DFT results

formula & symmetry & case & lab value & method & result \\
\hline
Pt₄GeSi & C2/m, #12 & zinc-for-silicon substitution (Zn_Si), on 1 of 4 sublattice sites & - & DFT (PBE) & unit-cell edge length a 7.126 Å; lattice constant b 4.113 Å; lattice parameter c 7.134 Å; average bond length at the dopant site (8 nearest neighbors) 2.555 Å; relative change in volume per atom 0.033 % \\
TaNb2HfC3 & R3m & - & - & DFT (PBEsol) & density of states within about 0.4 eV of the Fermi energy 0.437 states/eV per atom \\
chalcopyrite ZnGeAs₂ & - & (110) surface, 10.2-Å-thick slab & ZnGeAs2 (chalcopyrite, I-42d): electron affinity = 4.2 eV & optB86b-vdW & conduction band minimum below the vacuum level 4.7 eV \\
InAlN₂ & Pmn2₁, #31 & - & Al0.5In0.5N (alloy, wurtzite, P63mc): optical gap = 2.56 eV (film, sputtered on sapphire, degenerate n-type 10^20-10^21 cm-3, Burstein-Moss shifted) & HSE06@PBE & calculated bandgap energy 2.0 eV \\